| Formula | Space group | Theory | Calculated maximum bandgap in the neighbourhood of the Fermi energy [eV] | Calculated energy gap between occupied and unoccupied states [eV] |
|---|---|---|---|---|
| monoclinic Al4GaB3P8 | #8 | DFT-r2SCAN | 1.071 | 1.071 |